## monoclinic ZrO₂, C-Ti pair (CO–TiZr), charge -1, spin 1/2, on the O site with 4 Zr at a mean 2.21 Å, about C1 symmetry, nucleus: Ti with 6 O at 1.91 to 2.42 Å and 1 C at 1.99 Å, part of the defect, 1.99 Å from the atom with the most spin
PBEsol on HSE06 geometries results
remark: this charge is never the stable one
net spin within the atom's Voronoi cell: -0.012 electrons

## beta-Si₃N₄ [P6₃/m, no. 176], substitutional Re impurity at the Si site (ReSi), charge +1, spin 1, about Cs symmetry, nucleus: Re with 4 N at 1.85 to 1.94 Å, part of the defect and with the most spin
HSE06 results
net spin within the atom's Voronoi cell: 1.345 electrons
integrated s spin density inside the atomic PAW sphere: 0.014 electrons
p-orbital spin population in the atom's PAW sphere: 0.013 electrons
Nd↑ − Nd↓ in the atom's PAW sphere: 1.349 electrons

## monoclinic HfO₂, C-S pair (CO–SO), charge -1, spin 1/2, on the O site with 4 Hf at a mean 2.20 Å and the O site with 3 Hf at a mean 2.08 Å, about C1 symmetry, nucleus: C with 4 Hf at 2.17 to 2.26 Å and 1 S at 2.39 Å, part of the defect and with the most spin
r2SCAN on HSE06 geometries results
remark: this charge is never the stable one
net spin within the atom's Voronoi cell: 0.494 electrons

## diamond-cubic Ge, substitutional Hg dopant (HgGe), at the measured lattice, charge -1, spin 1/2, about Cs symmetry, nucleus: Ge with 3 Ge at 2.42 to 2.44 Å and 1 Hg at 2.59 Å, with the most spin
HSE06 results
remark: probably depends on the cell's size; sensitive to the k-mesh
net spin within the atom's Voronoi cell: 0.214 electrons
integrated s spin density inside the atomic PAW sphere: 0.014 electrons
p-orbital spin population in the atom's PAW sphere: 0.116 electrons
Nd↑ − Nd↓ in the atom's PAW sphere: 0.001 electrons

## 4H-SiC [P63mc], Be on Si's site next to Cl on C's site, 4H polytype, charge 0, spin 1/2, on the hexagonal site of C and the quasi-cubic site of Si, about C1 symmetry, nucleus: Si with 3 C at 1.83 Å, 1 Cl at 2.50 Å and 3 Si at 2.63 to 2.65 Å, with the most spin
r2SCAN on HSE06 geometries results
net spin within the atom's Voronoi cell: 0.319 electrons

## cubic In₂O₃, Mo-N pair (MoIn–NO), charge +1, spin 1/2, on the In site with 6 O at a mean 2.19 Å, about C1 symmetry, nucleus: Mo with 1 N at 1.76 Å and 5 O at 1.99 to 2.21 Å, part of the defect and with the most spin
HSE06 results
net spin within the atom's Voronoi cell: 0.881 electrons
integrated s spin density inside the atomic PAW sphere: 0.004 electrons
Nd↑ − Nd↓ in the atom's PAW sphere: 0.798 electrons
f-projected spin magnetization within the atom's PAW sphere: 0.001 electrons

## alpha-Al₂O₃, C-La pair (CAl–LaAl), charge +2, spin 1/2, about C1 symmetry, nucleus: C with 3 O at 1.28 to 1.30 Å, part of the defect, 2.64 Å from the atom with the most spin
r2SCAN on HSE06 geometries results
net spin within the atom's Voronoi cell: -0.001 electrons

## wurtzite GaN [P6₃mc, no. 186], Be-Fe pair (BeGa–FeGa), charge -1, spin 5/2, about C1 symmetry, nucleus: Fe with 4 N at 1.95 to 1.99 Å, part of the defect and with the most spin
DD-PBE0 on HSE06 geometries results
net spin within the atom's Voronoi cell: 4.066 electrons

## zinc blende InP [F4̄3m, no. 216], N-vacancy pair (NP–VIn), charge -2, spin 1/2, about Cs symmetry, nucleus: P with 3 In at 2.55 to 2.56 Å, with the most spin
DD-PBE0 on HSE06 geometries results
net spin within the atom's Voronoi cell: 0.698 electrons

## HfZrO4 [Pc], Co on Hf's site, polar orthorhombic phase, Hf and Zr in alternate (001) planes, charge -1, spin 2, about C1 symmetry, nucleus: Co with 6 O at 1.86 to 2.22 Å, part of the defect and with the most spin
PBEsol on HSE06 geometries results
net spin within the atom's Voronoi cell: 2.925 electrons

## diamond cubic Si [Fd-3m], Zn on Si's site next to interstitial Cr, charge -1, spin 5/2, about C3v symmetry, nucleus: Si with 4 Si at 2.32 to 2.41 Å and 1 Cr at 2.51 Å, 2.51 Å from the atom with the most spin, mean of 3 alike
r2SCAN on HSE06 geometries results
net spin within the atom's Voronoi cell: 0.105 electrons

## zinc blende GaP, Zn-Zn pair (ZnGa–ZnGa), charge -1, spin 1/2, about C2v symmetry, nucleus: Ga with 4 P at 2.36 to 2.38 Å, 5.91 Å from the atom with the most spin, mean of 2 alike
DD-PBE0 on HSE06 geometries results
remark: probably depends on the cell's size
net spin within the atom's Voronoi cell: 0.009 electrons

## zinc blende GaAs, Sn-vacancy pair (SnGa–VGa), charge -1, spin 1/2, about C1 symmetry, nucleus: As with 4 Ga at 2.45 to 2.48 Å, 4.07 Å from the atom with the most spin, the lower in isotropic coupling's size of 2 such
HSE06 results
remark: probably depends on the cell's size; sensitive to the k-mesh
net spin within the atom's Voronoi cell: 0.038 electrons
integrated s spin density inside the atomic PAW sphere: 0.001 electrons
p-orbital spin population in the atom's PAW sphere: 0.022 electrons

## cubic Y₂O₃, F-F pair (FO–FO), charge +1, spin 1/2, about C1 symmetry, nucleus: F with 4 Y at 2.29 to 2.42 Å, part of the defect, 2.42 Å from the atom with the most spin
r2SCAN on HSE06 geometries results
remark: this charge is never the stable one
net spin within the atom's Voronoi cell: 0.089 electrons

## wurtzite AlN [P63mc], Hf on Al's site, charge 0, spin 1/2, about Cs symmetry, nucleus: Hf with 5 N at 2.02 to 2.94 Å, part of the defect and with the most spin
PBEsol on HSE06 geometries results
net spin within the atom's Voronoi cell: 0.270 electrons

## diamond (C), substitutional Au dopant (AuC), charge -2, spin 1/2, about Cs symmetry, nucleus: C with 3 C at 1.47 to 1.50 Å and 1 Au at 1.91 Å, 3.07 Å from the atom with the most spin, mean of 2 alike
r2SCAN on HSE06 geometries results
net spin within the atom's Voronoi cell: 0.054 electrons

## beta-Ga₂O₃, Fe-Zn pair (FeGa–ZnGa), charge +1, spin 3/2, on the Ga site with 4 O at a mean 1.84 Å and the Ga site with 6 O at a mean 2.00 Å, about C1 symmetry, nucleus: Ga with 6 O at 1.91 to 2.16 Å, 3.09 Å from the atom with the most spin
r2SCAN on HSE06 geometries results
remark: the ground state is unsure
net spin within the atom's Voronoi cell: 0.007 electrons

## Si₂N₂O [Cmc2₁, no. 36], substitutional Mn impurity at the Si site (MnSi), charge -2, spin 5/2, about C1 symmetry, nucleus: Mn with 1 O at 1.92 Å and 3 N at 1.99 to 2.02 Å, part of the defect and with the most spin
HSE06 results
net spin within the atom's Voronoi cell: 4.538 electrons
integrated s spin density inside the atomic PAW sphere: 0.025 electrons
p-orbital spin population in the atom's PAW sphere: 0.068 electrons
Nd↑ − Nd↓ in the atom's PAW sphere: 4.323 electrons

## hexagonal La2O3 [P-3m1], Hf on La's site next to Y on La's site, charge 0, spin 1/2, about C1 symmetry, nucleus: La with 7 O at 2.34 to 2.75 Å, 3.85 Å from the atom with the most spin
r2SCAN on HSE06 geometries results
net spin within the atom's Voronoi cell: 0.007 electrons

## tetragonal SrTiO3 [I4/mcm], Pd on Ti's site, charge -1, spin 1/2, about C1 symmetry, nucleus: Pd with 6 O at 1.99 to 2.13 Å, part of the defect and with the most spin
DD-PBE0 on HSE06 geometries results
remark: some of the distortion may be the host's own
net spin within the atom's Voronoi cell: 0.614 electrons

## α-quartz SiO₂ [P3₂21, no. 154], B-K pair (B_Si–Kᵢ), charge +1, spin 1/2, about C1 symmetry, nucleus: Si with 4 O at 1.60 to 1.62 Å, 3.78 Å from the atom with the most spin
PBEsol on HSE06 geometries results
net spin within the atom's Voronoi cell: 0.001 electrons

## HfSiO₄ [I4₁/amd, no. 141], substitutional Co impurity at the Hf site (CoHf), charge -1, spin 2, about C2v symmetry, nucleus: Si with 4 O at 1.63 to 1.64 Å, 3.61 Å from the atom with the most spin, mean of 2 alike
r2SCAN on HSE06 geometries results
net spin within the atom's Voronoi cell: 0.007 electrons

## zinc blende SiGe, substitutional Ir impurity at the Si site (IrSi), an ordered alloy, charge 0, spin 1/2, about C3v symmetry, nucleus: Ge with 4 Si at 2.40 to 2.41 Å, 6.13 Å from the atom with the most spin, mean of 3 alike
PBEsol on HSE06 geometries results
net spin within the atom's Voronoi cell: 0.013 electrons